Computed values

According to DFT (PBE), orthorhombic Sc2GaN3 in Immm, no. 71 has a heat of formation of -1.21 eV atom⁻¹.